First-principles data

vdW-DF2 predicts that HfSeTe (P-3m1) (remark: doubtful: it includes the strain energy of another functional's geometry) has a heat of formation of -1.0 eV atom⁻¹.